Calculations on Mg4NiPdAl2 (space group P-6m2) (1 + 1 superlattice) with PBEsol+DMFT yield a calculated band-gap energy of 0.00 eV.

With TM, we obtain for Ga₂Ir (space group C2/m, #12) a calculated band-gap energy of 0.00 eV.